Calculated properties

## TlYbLi2 in Fm-3m, cubic
r²SCAN results
density: 7.81 g/cm³
cohesive energy: 2.09 eV/atom
states at Fermi level: 1.236 per eV per atom

## ZrI2 (zirconium diiodide) in P63/mmc, hexagonal
r²SCAN+rVV10 results
density: 6.19 g/cm³
energy above competing phases: 22 meV/atom
cohesive energy: 3.99 eV/atom

## MnLiTe2 in P3m1, trigonal
r²SCAN results
density: 4.32 g/cm³
energy above competing phases: 175 meV/atom
cohesive energy: 2.91 eV/atom
states at Fermi level: 0.46 per eV per atom

## PdSbPo in R3, rhombohedral
GGA-PBEsol results
density: 9.90 g/cm³
states at Fermi level: 0.44 per eV per atom

## cubic perovskite cesium strontium fluoride
r²SCAN results
density: 4.26 g/cm³
energy above competing phases: 18 meV/atom
cohesive energy: 4.69 eV/atom

## Ti2CN in Fd-3m, cubic
r²SCAN results
density: 5.16 g/cm³
energy above competing phases: 7 meV/atom
cohesive energy: 6.94 eV/atom
states at Fermi level: 0.32 per eV per atom

## Mo2C in P63/mmc
r²SCAN results
density: 8.59 g/cm³
cohesive energy: 6.02 eV/atom
states at Fermi level: 0.649 per eV per atom
measured: Mo2C (phase not stated): density 8.9 g/cm³ (given as specific gravity); Mo2C (β, hexagonal, P63/mmc): cohesive energy 7.18 eV per atom (atomization energy from thermochemical data at 298 K)

## MgRh2Si in Fm-3m
GGA-PBEsol results
density: 8.19 g/cm³
states at Fermi level: 0.26 per eV per atom

## Lu3B2N2 in R-3m, rhombohedral
r²SCAN results
density: 11.05 g/cm³
energy above competing phases: 44 meV/atom
cohesive energy: 6.46 eV/atom
states at Fermi level: 0.14 per eV per atom

## CdBr2 (cadmium bromide) in Pnnm, orthorhombic
r²SCAN+rVV10 results
density: 5.27 g/cm³
energy above competing phases: 45 meV/atom
cohesive energy: 2.43 eV/atom
measured: CdBr2 (R-3m): density 5.19 g/cm³ (298 K), cohesive energy 2.27 eV per atom

## ordered Rb0.5K0.5BrO3 in R3m, rhombohedral
r²SCAN results
density: 3.61 g/cm³
energy above competing phases: 142 meV/atom
cohesive energy: 2.80 eV/atom

## MgGeO3 in R3c
r²SCAN results
density: 5.09 g/cm³
energy above competing phases: 79 meV/atom
cohesive energy: 5.09 eV/atom
measured: MgGeO3 (ilmenite, R-3): density 4.97 g/cm³

## AlTiO4H in Pm, monoclinic
r²SCAN results
density: 3.85 g/cm³
energy above competing phases: 38 meV/atom
cohesive energy: 5.95 eV/atom

## Rh2Y3Si3 in Cmcm, orthorhombic
r²SCAN+rVV10 results
density: 6.10 g/cm³
energy above competing phases: 6 meV/atom
cohesive energy: 5.96 eV/atom
states at Fermi level: 0.47 per eV per atom

## ScCuAsBr in P-3m1
r²SCAN results
density: 5.04 g/cm³
energy above competing phases: 13 meV/atom
cohesive energy: 4.21 eV/atom

## PdCdAs in F-43m
r²SCAN+rVV10 results
density: 8.34 g/cm³
energy above competing phases: 126 meV/atom
cohesive energy: 3.18 eV/atom
states at Fermi level: 0.39 per eV per atom